Calculations on YAgTiS4 [Imma] with PET-OMat-S (machine-learned potential) yield a formation energy of -1.30 eV/atom.
With SevenNet-l3i5 (machine-learned potential), we obtain for YbCu2Si2 [I4/mmm] a formation energy of -0.47 eV/atom.
Calculations on Ti2ZnAl3 [P63/mmc] with DFT-HSE06 (remark: doubtful: it includes the strain energy of another functional's geometry) yield a formation energy of -0.36 eV/atom.
Calculations on PbSO [P213] with DFT-r2SCAN yield a formation energy of -0.40 eV/atom.
With rMS-RPBEl, we obtain for Pd4Se7S [P3m1] (remark: doubtful: it includes the strain energy of another functional's geometry) a formation energy of -0.18 eV/atom.
Calculations on a sheet of TeSeF [P-1] (1 layer) with HSE06+D3(BJ) yield a formation energy of -0.61 eV/atom.
With r2SCAN-L, we obtain for Ti2WP2 [P4/mbm] a formation energy of -0.83 eV/atom.
Calculations on MgCdTi2N4 [Pc] with DFT-PBEsol yield a formation energy of -1.07 eV/atom.
Calculations on Ti6In6P2N [C2/m] with PET-OMAD-S (machine-learned potential) yield a formation energy of -0.70 eV/atom.
With DFT-r2SCAN, we obtain for MgZn2NiO4 [Cmmm] a formation energy of -1.79 eV/atom.
With DFT-r2SCAN, we obtain for Nb3V2N5 [Cm] a formation energy of -1.34 eV/atom.
With DFT-PBEsol, we obtain for MnFe4 [I4/mmm] a formation energy of 0.03 eV/atom.
Calculations on Sc3CoZn2 [P4/mmm] with DFT-PBEsol yield a formation energy of -0.38 eV/atom.
With PET-OMat-S (machine-learned potential), we obtain for Sn14SiC [I-42m] a formation energy of 0.23 eV/atom.
With DFT-r2SCAN, we obtain for CsCuCdSeS [C2/m] a formation energy of -0.87 eV/atom.
Calculations on VW4Si10 [Fmmm] with N12 (remark: doubtful: it includes the strain energy of another functional's geometry) yield a formation energy of -0.62 eV/atom.
Calculations on Pt2NiCuAl6 [Cm] with DFT-PBEsol yield a formation energy of -0.71 eV/atom.
Calculations on Nb2AgF12 [P-1] with rev-vdW-DF2 yield a formation energy of -2.78 eV/atom.
Calculations on CsRbAuP [Ama2] with DFT-PBEsol yield a formation energy of -0.45 eV/atom.
Calculations on a sheet of MgPb2I6 [C2/m] (1 layer) with r2SCAN+rVV10+SOC (remark: doubtful: it includes the strain energy of another functional's geometry) yield a formation energy of -1.03 eV/atom.
With rSCAN, we obtain for Sc3Au2Cu [P-3m1] (remark: doubtful: it includes the strain energy of another functional's geometry) a formation energy of -0.68 eV/atom.
With DFT-r2SCAN, we obtain for La3NiCu3 [C2/m] a formation energy of -0.20 eV/atom.
With DFT-PBEsol, we obtain for MgLaCd [Cmcm] a formation energy of -0.23 eV/atom.
With DFT-r2SCAN, we obtain for TaTi2Fe3As3 [Amm2] a formation energy of -0.45 eV/atom.
Calculations on Ni2AgSn4 [R-3m] with PET-OMat-S (machine-learned potential) yield a formation energy of -0.16 eV/atom.
Calculations on Hf5ZrRuS [P1] with DFT-HSE06 (remark: doubtful: it includes the strain energy of another functional's geometry) yield a formation energy of -0.49 eV/atom.
With DFT-PBEsol, we obtain for Li2Ba2ZrS5 [C2/m] a formation energy of -1.81 eV/atom.
Calculations on NaAlSe2 [C2/m] with DFT-PBEsol yield a formation energy of -0.99 eV/atom.
With HSE06+D3(BJ), we obtain for a 2D form of Pt4S3Se3Te2 [Cm] (1L) (remark: doubtful: it includes the strain energy of another functional's geometry) a formation energy of -0.33 eV/atom.
With BEEF-vdW, we obtain for CaPd2Zn2 [I4/mmm] (remark: doubtful: it includes the strain energy of another functional's geometry) a formation energy of -0.55 eV/atom.
With DFT-PBEsol, we obtain for Ti6O [Cmmm] a formation energy of -0.86 eV/atom.
Calculations on Ca2RuIrO6 [C2/m] with DFT (LDA) (remark: doubtful: it includes the strain energy of another functional's geometry) yield a formation energy of -2.12 eV/atom.